When Mn2CoNi (Pmmm) is calculated with MEAM (force field), the bulk modulus K is 173 GPa.
We ran DFT (PBEsol) on GdIn (Pm-3m) (on the lattice of CaIn) and found that its bulk modulus K is 49 GPa.
When PbSi6Sn (R3m) is calculated with GFN1-xTB (tight binding), the bulk modulus K is 46 GPa.
When CaNa2O4Zr (P-1) is calculated with MACE-MPA-0+D3(BJ) (machine-learned potential), the bulk modulus K is 89 GPa.